Computed values

Compound & System & Functional & Remark & Result \\
\hline
CuAu-I GaAlAs$_{2}$ & $\mathrm{C_{Ga}}$ center, ordered alloy & HSE & - & distance between C and its nearest neighbor As in the +1 charge state 2.10 Å; Δr(C) from the lattice site, q = +1 0.01 Å; distance between C and its nearest neighbor As in the 0 charge state 2.13 Å; Δr(C) from the lattice site, q = 0 0.01 Å; distance between C and its nearest neighbor As in the -1 charge state 2.01 Å; Δr(C) from the lattice site, q = -1 1.19 Å \\
monoclinic As$_{2}$Te$_{3}$ & $\mathrm{C_{Te}}$ center, 4i site, CN = 3 (As), mean d = 2.80 Å & r2SCAN+rVV10 & this charge state isn't settled & distance between C and its nearest neighbor As in the +2 charge state 1.86 Å; Δr(C) from the lattice site, q = +2 2.27 Å; distance between C and its nearest neighbor As in the 0 charge state 1.85 Å; Δr(C) from the lattice site, q = 0 2.08 Å; distance between C and its nearest neighbor As in the -2 charge state 1.91 Å; Δr(C) from the lattice site, q = -2 0.86 Å \\